Compound; System; Method; Remark; Weight of the assigned motion in the band [%]
low-cristobalite SiO₂(101) (single-silanol coverage: 4.9 nm⁻²); band of the Si-O stretch of O bonded to Ga and Si (one mode per cell) at the reacting site after the step O-H* + GaMe3 → O-GaMe2* + CH4, cell covering 1.6 square nanometres; r2SCAN+rVV10; the product may have lower forms; 80